DFT results

## monoclinic Ru₄As₆BiP (Cm)
r²SCAN results
D_calc: 8.702 g/cm³
mean distance to the closest neighbouring atom: 2.466 Å
a: 10.99 Å
b: 6.051 Å
c: 8.298 Å
∠(a, c) of the conventional cell: 130.9 deg

## rhombohedral sodium rubidium thallium bromide (NaRb₂TlBr₆) (R3̄)
r²SCAN results
D_calc: 4.210 g/cm³
mean distance to the closest neighbouring atom: 2.919 Å
a: 8.018 Å
c: 18.65 Å
average of the 2 shortest interatomic distances from the Br site: 2.842 Å

## orthorhombic yttrium scandium copper silicide (YScCu₂Si₂) (Imm2)
r²SCAN results
D_calc: 5.061 g/cm³
mean distance to the closest neighbouring atom: 2.531 Å
a: 4.072 Å
b: 14.51 Å
c: 7.044 Å
average distance from Y to its 12 nearest neighbors: 2.980 Å

## monoclinic yttrium aluminum nitride (YAlN₂) (C2/m)
r²SCAN results
D_calc: 4.277 g/cm³
mean distance to the closest neighbouring atom: 1.944 Å
a: 11.56 Å
b: 3.454 Å
c: 6.477 Å
∠(a, c) of the conventional cell: 120.3 deg

## tetragonal V-Mo compound VMo₂ (I4/mmm)
r²SCAN results
D_calc: 9.104 g/cm³
mean distance to the closest neighbouring atom: 2.671 Å
a: 3.091 Å
c: 9.269 Å
average of the 14 shortest interatomic distances from the Mo site: 2.855 Å

## triclinic Au₂AlGaSSe₃ (P1)
GGA-PBEsol results
D_calc: 6.960 g/cm³
mean distance to the closest neighbouring atom: 2.382 Å
a: 5.815 Å
b: 5.898 Å
c: 6.664 Å
average distance from Ga to its 4 nearest neighbors: 2.406 Å

## tetragonal Cs₂ZnGeTe₄ (I4̄2m)
HSE06 results
D_calc: 4.950 g/cm³
mean distance to the closest neighbouring atom: 2.876 Å
a: 9.204 Å
c: 7.240 Å
average of the 4 shortest interatomic distances from the Ge site: 2.608 Å

## orthorhombic Ca₂InPN₄ (Pmn2₁)
r²SCAN results
D_calc: 4.091 g/cm³
mean distance to the closest neighbouring atom: 1.861 Å
a: 6.642 Å
b: 6.379 Å
c: 5.403 Å
average of the 4 shortest interatomic distances from the Ca site: 2.344 Å

## orthorhombic Ni-Cu-Sn compound NiCu₂Sn (Amm2)
r²SCAN results
D_calc: 9.404 g/cm³
mean distance to the closest neighbouring atom: 2.571 Å
a: 4.269 Å
b: 5.452 Å
c: 9.241 Å
average of the 12 shortest interatomic distances from the Ni site: 2.660 Å

## hexagonal rubidium lutetium sulfide (RbLuS₂) (P6₃/mmc)
r²SCAN results
D_calc: 5.163 g/cm³
mean distance to the closest neighbouring atom: 2.859 Å
a: 3.971 Å
c: 15.29 Å
average of the 6 shortest interatomic distances from the Lu site: 2.711 Å

## hexagonal La-Ca-Ni-In compound LaCaNi₄In₂ (P6̄m2)
r²SCAN results
D_calc: 6.711 g/cm³
mean distance to the closest neighbouring atom: 2.607 Å
a: 4.403 Å
c: 9.481 Å
average of the 14 shortest interatomic distances from the Ca site: 3.263 Å

## hexagonal tantalum ruthenium carbide (TaRuC) (P6̄2m)
r²SCAN results
D_calc: 13.89 g/cm³
mean distance to the closest neighbouring atom: 2.329 Å
a: 6.063 Å
c: 3.312 Å
average of the 11 shortest interatomic distances from the Ta site: 2.604 Å

## rhombohedral Ga₃AlP₃Sb (R3m)
HSE06 results
D_calc: 4.178 g/cm³
mean distance to the closest neighbouring atom: 2.421 Å
a: 7.972 Å
c: 9.767 Å
average distance from Ga to its 4 nearest neighbors: 2.444 Å

## trigonal SrPbSO₆ (P312)
HSE06 results
D_calc: 5.852 g/cm³
mean distance to the closest neighbouring atom: 1.824 Å
a: 5.149 Å
c: 5.226 Å
average of the 6 shortest interatomic distances from the Sr site: 2.539 Å

## tetragonal Zr-V-Rh compound Zr₂VRh (P4/mmm)
r²SCAN results
D_calc: 7.854 g/cm³
mean distance to the closest neighbouring atom: 2.844 Å
a: 3.261 Å
c: 6.684 Å
average of the 14 shortest interatomic distances from the Zr site: 3.037 Å

## Ir2Zn3 (P-3m1)
r²SCAN results
D_calc: 12.37 g/cm³
mean distance to the closest neighbouring atom: 2.505 Å
a: 4.216 Å
c: 5.066 Å
avg. 1NN shell distance (Zn site): 2.736 Å